Simulation summary

We ran GGA-PBE on monoclinic BiPd3SbSe2 [C2/m] and found that its average nearest-neighbor distance around Bi (CN = 6) is 3.031 angstrom and its average nearest-neighbor distance around Sb (CN = 6) is 2.784 angstrom.